Computed values

Si-I, Znᵢ center, q = +1, 1 unpaired spin, defect density 1e20 cm⁻³, RTA at 300 K without phonon-carrier scattering by r²SCAN + T-matrix and Boltzmann transport (remark: this method missed its lab check on dopants that give free carriers; leaves out scattering by the defect's spin or reorientation) → phonon frequency (below which 50% of the heat is carried) 1.5 THz, phonon mean free path (below which 50% of the heat is carried) 1300 nm
am-InGaZnO₄, Zn atom (bonded to 5 O; 3.22 Å from the defect) at interstitial H (charge -1; as a hydroxyl; nearest metals Ga at 2.3 Å, Ga at 2.4 Å, Ga at 2.7 Å, Zn at 2.7 Å and Zn at 2.7 Å) by r2SCAN meta-GGA (remark: not checked against measurements; a learned potential made the glass; the structure isn't a minimum in HSE06; it may ionize in a larger cell; metals trap two of the electrons, and in HSE06 such forms are almost never as stable as charge +1; includes a lasting rearrangement of the glass; without the cell's charged background, about 0.2 eV higher per unit of positive charge; with the core hole its sign may differ) → initial-state Zn 1s binding-energy shift (relative to its element's mean in the defect-free film) 0.56 eV, initial-state Zn 1s binding-energy shift (relative to the same atom without the defect) 0.47 eV
InSb-I, H_Sb center by DD-RSH-CAM (remark: this charge state isn't settled) → distance from the H atom to its nearest neighbour, In (charge 0) 1.78 Å, displacement of the H atom from the lattice site (charge 0) 1.04 Å
an isolated pair of neutral Li and Tl atoms, lowest electronic state found, relative to the separate atoms by scalar-relativistic CCSD(T) (remark: not checked against measurements; lacks spin-orbit coupling, which matters here) → interaction energy (0.7 Å apart) 152.6 eV, interaction energy (0.8 Å apart) 97.51 eV, interaction energy (0.9 Å apart) 63.03 eV, interaction energy (1 Å apart) 41.33 eV, interaction energy (1.1 Å apart) 27.60 eV, interaction energy (1.2 Å apart) 18.76 eV
(OH)_S in free-standing monolayer GaS by r²SCAN+rVV10 → most stable charge with Fermi level in mid gap 1 e
β-Si3N4(0001) with 6.0 Si-H and 6.0 NH per nm², reaction Si-H* + RuO4 → Si-(RuO4·H)*, 1.50 nm² cell by r²SCAN+rVV10 (remark: not checked against measurements) → reaction energy (from the separated reactants to the adsorbed products, with the surface annealed) -3.35 eV
wurtzite Al₀.₇₅Sc₀.₂₅N doped with 12.5% Lu on the cation sites, zero pressure, one Al₃₀Sc₁₂Lu₆N₄₈ SQS, single-domain state by r2SCAN meta-GGA (remark: not checked against measurements) → elastic constant C11 290 GPa, elastic constant C12 146 GPa, elastic constant C13 130 GPa, elastic constant C33 202 GPa, elastic constant C44 100 GPa
the gas-phase reaction Al(CH2CHCH2)(N(CH3)2)2 → Al(N(CH3)2) + CH3N(CH3)CH2CHCH2 by transition-state theory on PBE0-D3(BJ) with Lindemann falloff (remark: the same calculation in ωB97M-V missed its lab check on main-group rates; the saddle lies below the separated products) → log10 of the rate constant in s⁻¹ (300 °C, in 100 Pa of N2) -3.3
NiSi in Pnma, #62, ideal stoichiometry by PBEsol + transition-state theory with r²SCAN vibrations (remark: the same calculation in r2SCAN missed its lab check on diffusion in compounds; a lower path may exist) → Arrhenius activation energy at 300 °C of the net-transport (not tracer) diffusivity of Si (along c) 3.18 eV, log10 of the net-transport (not tracer) diffusivity of Si in cm²/s at 100 °C (along c) -43.9, log10 of the net-transport (not tracer) diffusivity of Si in cm²/s at 300 °C (along c) -29.0, log10 of the net-transport (not tracer) diffusivity of Si in cm²/s at 400 °C (along c) -24.8
a shorted capacitor of polar (Pca21) Hf0.5Zr0.5O2 (001) between W(110) electrodes, 8 cation planes thick, ordered alloy, bcc W strained to fit the film, abrupt single-domain model, polarization counted from cubic fluorite, with 1/2 O added for each outermost cation at its top interface, polarized away from the top interface by LDA on r²SCAN+rVV10 geometries (remark: the same calculation in HSE06 missed its lab check) → electron barrier (interface that the polarization points away from) 1.38 eV, electron barrier (interface that the polarization points toward) 1.55 eV, hole barrier (interface that the polarization points away from) 2.61 eV, hole barrier (interface that the polarization points toward) 2.44 eV
bcc Mo(110) / D019 Al3Y(0001) junction, listed bottom to top, common cell with 20:4 surface unit cells, peak strain 2.4%, successive crystals' close-packed directions rotated 24° by RPBE (remark: the same calculation in r2SCAN missed its lab check; an idealized interface) → work of adhesion (between the lower Mo and the upper Al3Y) 2.80 J/m²
HfO₂ (amorphous, initially bare) after HBr adsorption to a surface coverage of 7.5 per square nanometer, removal of one surface atom as H2O(g), 1.20 nm² slab cell by RPBE//r²SCAN+rVV10 (remark: not checked against measurements; a rebuilt layer, which a real surface needn't reach; an upper bound; one patch of a glass that a learned potential made) → removal energy (at the easiest site found, with any ligands taken from the surface) 0.66 eV
one Rh adatom on defective free-standing monolayer 1T-PtSe₂ (one Pt vacancy), adsorption from the upper side, 47 sheet atoms per supercell by r²SCAN+rVV10 → highest filled level relative to the vacuum (on the atom's side) -5.13 eV, lowest empty level relative to the vacuum (on the atom's side) -4.63 eV
Ga-doped rutile TiO₂ with 1 Ga replacing Ti and 1 interstitial H per 8 formula units, space group P1, lowest-energy configuration sampled, fully relaxed at zero pressure, a ≤ b in the parent rutile frame by r²SCAN+rVV10 (remark: not checked against measurements; undoped rutile TiO2 comes out much too soft; includes local shifts around the defects) → mean polar displacement of Ti along a 0.043 Å, mean polar displacement of Ti along b 0.009 Å, mean polar displacement of Ti along c 0.051 Å
decomposition of adsorbed SiF₃CH₃ to adsorbed CH₃ and adsorbed SiF₃ on the Ir(111) surface by harmonic transition-state theory on r²SCAN+rVV10//rev-vdW-DF2 (remark: the same calculation in rev-vdW-DF2 missed its lab check on barriers; a much lower path may exist; DFT didn't follow the whole path) → log10 of the forward rate constant in s⁻¹ (200 °C) 0.8, log10 of the forward rate constant in s⁻¹ (300 °C) 2.6, log10 of the forward rate constant in s⁻¹ (400 °C) 3.9, log10 of the backward rate constant in s⁻¹ (300 °C, per site at unit coverages) -5.1, log10 of the reaction probability per collision from the gas (300 °C) -9.3
W at the Σ3 (111)[1-10] symmetric tilt grain boundary in bcc Mo, substituting for Mo, 2.91 solute atoms per nm² by LAK + Landauer transport (remark: the same calculation in r2SCAN missed its lab check on pure metals' clean boundaries; the solute hardly binds there; the solute's site lies off the boundary plane; may not be converged) → specific resistance added to the clean boundary's 0.014 fΩ m², specific resistance 0.821 fΩ m², mean electron reflection probability 48.8 %, Landauer conductance per area 0.5951 ×10¹⁵ S/m²
gas-phase reaction SnH3Br → SnH2Br + H by a collision-limit estimate on ωB97M-V//PBE0-D3(BJ) (remark: not checked against measurements) → log10 of an upper bound on the high-pressure rate constant in s⁻¹ (200 °C) -16.9, log10 of an upper bound on the high-pressure rate constant in s⁻¹ (300 °C) -10.9, log10 of an upper bound on the high-pressure rate constant in s⁻¹ (400 °C) -6.7
amorphous SiOCN containing 11 atomic percent hydrogen (modeled as Si₄₀O₄₀N₁₈C₁₀H₁₄), one CO2 molecule, static geometry at the minimum-energy site of one simulation cell, centre 3.1 Å from the closest atom of the guest-free glass, closest contact O···H = 2.70 Å by r²SCAN+rVV10 (remark: the glass is a bond-switching model; for the intact gas, which may also react with the glass) → harmonic wavenumber of the guest with the glass held still (7th highest mode) 60 cm-1, harmonic wavenumber of the guest with the glass held still (8th highest mode) 50 cm-1, harmonic wavenumber of the guest with the glass held still (9th highest mode) 40 cm-1
amorphous oxide with a metal composition of In:Ga:Zn = 3:1:2, Ga atom (bonded to 4 O; 3.78 Å from the defect) at interstitial H (charge +1; as a hydroxyl; nearest metals In at 2.6 Å, In at 2.7 Å, In at 2.7 Å, Zn at 2.9 Å and Ga at 3.0 Å) by r2SCAN meta-GGA (remark: such values missed their lab check; a learned potential made the glass; the structure isn't a minimum in HSE06) → quadrupole coupling C_Q of ⁷¹Ga 21.3 MHz, field-gradient asymmetry η 0.10
Si substituting for W at the coincidence interface of tetragonal WSi2(110) with Si-terminated 3C-SiC(111), one antisite atom per 0.71 nm², matched at 4:9 surface cells, rotated by 0.2°, SiC strained by -1.7% and -2.5% by r2SCAN meta-GGA (remark: not checked against measurements; an idealized interface, with no sites tried inside the SiC) → free-surface segregation energy from a substitutional site in bulk WSi2 (negative if bound) (antisite atom on the WSi2 fracture surface) -4.86 eV
rutile GeO2 in P42/mnm, Ru on Ge's site, in its lowest form at each charge by DD-r²SCAN (remark: the supercell may bias an open shell's anisotropy; not checked against measurements) → lowest principal value of the elastic dipole (positive if it expands the crystal) (charge -1, Fermi level at the valence band top) 7.0 eV, middle principal value of the elastic dipole (positive if it expands the crystal) (charge -1, Fermi level at the valence band top) 12.0 eV, highest principal value of the elastic dipole (positive if it expands the crystal) (charge -1, Fermi level at the valence band top) 16.3 eV
SbH₃ adsorbate on the (101) surface of α-cristobalite SiO₂ with a single silanol coverage of 4.9 per nm², intact molecule, surface coverage 0.61 nm^-2 by RPBE-D3//r²SCAN+rVV10 (remark: the same calculation in r2SCAN+rVV10 missed its lab check) → adsorption energy (negative if bound) -0.25 eV
atomic Sc adsorbed on Al/Sc-terminated Al3Sc(111) precovered with 13.8 Al per nm², 1.16 nm² cell by RPBE//rev-vdW-DF2 (remark: the same calculation in rev-vdW-DF2 missed its lab check on clean surfaces) → formation energy (against Sc(s)) 0.74 eV, change in adsorption energy from the clean surface (positive if weaker) 0.33 eV
CCHCH(O)CHCC(ads) → CCHCH(O)CCC(ads) + H(ads) on the Ru(10-11) surface by RPBE//rev-vdW-DF2 → activation barrier from the adsorbed reactant 1.50 eV
4H-SiC, I_C center, polytype: 4H, site: C (hexagonal), charge: +3 e by PBEsol (partly with r²SCAN force constants) + T-matrix (remark: not checked against measurements; the defect's scattering is probably a little low; a weak resonance can come from the cell's size; from a small supercell, whose images affect the defect strongly) → resonant phonon-scattering frequency 3.7 THz
isolated neutral H–Rh atom pair, unrestricted formalism, lowest electronic state obtained by scalar-relativistic r²SCAN → expectation value of S² (0.05 Å apart) 0.00, expectation value of S² (0.07 Å apart) 0.00, expectation value of S² (0.1 Å apart) 0.00, expectation value of S² (0.125 Å apart) 0.00, expectation value of S² (0.15 Å apart) 0.00, expectation value of S² (0.2 Å apart) 0.00
pristine TiN(100), reaction MoO2Br2 → MoO2Br* + Br* at a full inhibitor layer of acetylacetone (enol) (bound by Hacac → C5H7O2* + ½ H2; 3.4 per nm²), in-plane cell area 1.78 nm² by rev-vdW-DF2//r²SCAN+rVV10 (remark: not checked against measurements; from a constrained structure, not a true saddle; its electronic state is in doubt) → transition-state energy (relative to the separated reactants) 0.23 eV, shift of the transition-state energy by the inhibitor (inhibited less uninhibited surface, each at its best site) 3.71 eV
nitrided SiO₂ on the 4H-SiC{0001} faces, C atom (bonded to 1 C at 1.65 Å and 3 Si at 1.92 to 1.93 Å; bonded to the added C; 6.3 Å into the 4H-SiC from the interface at the Si face (0001) of 4H-SiC) at C on Si's site (charge 0; 5.8 Å into the 4H-SiC from the interface at the Si face (0001) of 4H-SiC) in a stack by r²SCAN ΔSCF on HSE06 geometries (remark: atoms' shifts narrowly missed their lab check; one small model of the interface) → core-level C 1s binding-energy shift (relative to the mean line inside the 4H-SiC without the defect) 0.64 eV
reaction SiF* + H* → HF* + Si* on Si-terminated C54-TiSi2(111) by harmonic transition-state theory on optB88-vdW//rev-vdW-DF2 (remark: the same calculation in rev-vdW-DF2 missed its lab check on barriers; the surface itself rearranges; a lower path, on which other bonds change too, may exist) → log10 of the backward rate constant in s⁻¹ (300 °C, per site at unit coverages) 8.6
1:1:1 amorphous In-Ga-Mg oxide (In:Ga:Mg atomic ratio) by HSE06 hybrid DFT (remark: a learned potential made the glass; not checked against measurements) → share of the lowest empty state on In 25 %, share of the lowest empty state on Ga 12 %, share of the lowest empty state on Mg 9 %, share of the lowest empty state on O 54 %
the reaction AlI2* → AlI* + I* on Al-terminated Al3Ti(110) by harmonic transition-state theory on RPBE//rev-vdW-DF2 → log10 of the forward rate constant in s⁻¹ (200 °C) 10.0, log10 of the forward rate constant in s⁻¹ (300 °C) 10.4, log10 of the forward rate constant in s⁻¹ (400 °C) 10.7, log10 of the backward rate constant in s⁻¹ (300 °C, per site at unit coverages) 11.9
cubic diamond (C), B_C–B_C pair, most stable geometry for each charge state by r2SCAN meta-GGA (remark: the pair may not be bound) → transition level above valence band (-1/-2) 2.29 eV, pressure coefficient of the transition level's height above the valence band (-1/-2) 0 meV/GPa, pressure coefficient of the transition level's depth below the conduction band (-1/-2) 5 meV/GPa